Computed values

With DFT (r2SCAN), we obtain for CoSn4 (space group P3121) a maximum ρλ over the transport axes of 70.4 ×10⁻¹⁶ Ω m².
Calculations on Ni3Cu2Ga8 (space group Cmmm) with DFT (r2SCAN) yield a maximum ρλ over the transport axes of 11.9 ×10⁻¹⁶ Ω m².
Calculations on Li5ScPd6 (space group Cmmm) with DFT (r2SCAN) yield a maximum ρλ over the transport axes of 17.6 ×10⁻¹⁶ Ω m².
Calculations on Ba2Ag4GeBi3 (space group P-4m2) with r2SCAN+rVV10 yield a maximum ρλ over the transport axes of 47.0 ×10⁻¹⁶ Ω m².
Calculations on Cu5GeP (space group P4/mmm) with DFT (r2SCAN) yield a maximum ρλ over the transport axes of 13.1 ×10⁻¹⁶ Ω m².
With DFT (r2SCAN), we obtain for Sr2Ca2In2N (space group I41/amd) a maximum ρλ over the transport axes of 774 ×10⁻¹⁶ Ω m².
Calculations on RhPdCu (space group P4/nmm) with DFT (r2SCAN) yield a maximum ρλ over the transport axes of 10.6 ×10⁻¹⁶ Ω m².
Calculations on Pd4PtAgAu2 (space group P4/mmm) with DFT (r2SCAN) yield a maximum ρλ over the transport axes of 12.8 ×10⁻¹⁶ Ω m².
With DFT (r2SCAN), we obtain for V4MoFe (space group P4/mmm) a maximum ρλ over the transport axes of 26.9 ×10⁻¹⁶ Ω m².
With DFT (r2SCAN), we obtain for Mg2Pt5Si (space group Pbam) a maximum ρλ over the transport axes of 45.6 ×10⁻¹⁶ Ω m².
With DFT (r2SCAN), we obtain for Ba2CaPt7Al2 (space group R-3m) a maximum ρλ over the transport axes of 32.7 ×10⁻¹⁶ Ω m².
Calculations on Ho7Co4InGe12 (space group P4/m) with DFT (r2SCAN) yield a maximum ρλ over the transport axes of 56.8 ×10⁻¹⁶ Ω m².
Calculations on Er3FeGe3 (space group Cmcm) with DFT (r2SCAN) yield a maximum ρλ over the transport axes of 39.0 ×10⁻¹⁶ Ω m² and a degree of spin polarization of the current of 32 %.
With DFT (r2SCAN), we obtain for Mg3Pd2Cu (space group P4/mmm) a maximum ρλ over the transport axes of 9.51 ×10⁻¹⁶ Ω m².
With DFT (r2SCAN), we obtain for CaCuGa (space group Imm2) a maximum ρλ over the transport axes of 28.8 ×10⁻¹⁶ Ω m².
Calculations on Y3RhPt2ZnSn2 (space group Amm2) with DFT (r2SCAN) yield a maximum ρλ over the transport axes of 27.0 ×10⁻¹⁶ Ω m².
Calculations on BaPd2P4 (space group I4/mmm) with DFT (r2SCAN) yield a maximum ρλ over the transport axes of 38.7 ×10⁻¹⁶ Ω m².
Calculations on In2Ga6Sn (space group P-3m1) with DFT (r2SCAN) yield a maximum ρλ over the transport axes of 14.3 ×10⁻¹⁶ Ω m².
With DFT (r2SCAN), we obtain for Nb2Te (space group C2/m) a maximum ρλ over the transport axes of 40.5 ×10⁻¹⁶ Ω m².
With DFT (r2SCAN), we obtain for YMg6Zn6 (space group Immm) a maximum ρλ over the transport axes of 24.6 ×10⁻¹⁶ Ω m².
Calculations on LaMgGa2 (space group Pnma) with DFT (r2SCAN) yield a maximum ρλ over the transport axes of 37.0 ×10⁻¹⁶ Ω m².
With DFT (r2SCAN), we obtain for Ca5Pt2Ag2 (space group Cmce) a maximum ρλ over the transport axes of 28.1 ×10⁻¹⁶ Ω m².
Calculations on BaCu2Ga2Al (space group Cmcm) with DFT (r2SCAN) yield a maximum ρλ over the transport axes of 55.9 ×10⁻¹⁶ Ω m².
Calculations on MgAu6Zn5 (space group Cmmm) with DFT (r2SCAN) yield a maximum ρλ over the transport axes of 10.6 ×10⁻¹⁶ Ω m².
Calculations on Ca2AgAl4Si3 (space group P-4m2) with DFT (r2SCAN) yield a maximum ρλ over the transport axes of 58.6 ×10⁻¹⁶ Ω m².
Calculations on Zr2TiS4 (space group C2/m) with DFT (r2SCAN) yield a maximum ρλ over the transport axes of 52.0 ×10⁻¹⁶ Ω m².
Calculations on La5GeBi2 (space group Pbam) with r2SCAN+rVV10 yield a maximum ρλ over the transport axes of 62.5 ×10⁻¹⁶ Ω m².
With DFT (r2SCAN), we obtain for AlHf4N3 (space group P63/mmc) a maximum ρλ over the transport axes of 27.2 ×10⁻¹⁶ Ω m².
Calculations on LaIr2GaSi (space group P4/nmm) with DFT (r2SCAN) yield a maximum ρλ over the transport axes of 18.8 ×10⁻¹⁶ Ω m².
Calculations on anti-ThCr2Si2-type Ce2BiO2 with DFT (r2SCAN) yield a maximum ρλ over the transport axes of 74.1 ×10⁻¹⁶ Ω m² and a degree of spin polarization of the current of -40 %.
Calculations on Y4ScPd5 (space group P4/mmm) with DFT (r2SCAN) yield a maximum ρλ over the transport axes of 12.2 ×10⁻¹⁶ Ω m².
Calculations on SrAg2SnSi (space group I4mm) with DFT (r2SCAN) yield a maximum ρλ over the transport axes of 18.6 ×10⁻¹⁶ Ω m².